{"formula": "reaction 2 Al(CH3)3(g) + MoO2F2(g) → Mo(s) + 2 AlF(g) + 2 CO(g) + 3 H2(g) + 4 CH3(g)", "xc": "RPBE//rev-vdW-DF2", "remark": "this method missed its lab check, putting depositions too far uphill", "reaction energy without zero-point or thermal corrections [eV]": 11.55, "thermodynamic driving force as ΔG of reaction at 200 °C, each gas at 1 bar [eV]": 5.63, "thermodynamic driving force as ΔG of reaction at 300 °C, each gas at 1 bar [eV]": 4.60, "thermodynamic driving force as ΔG of reaction at 400 °C, each gas at 1 bar [eV]": 3.57}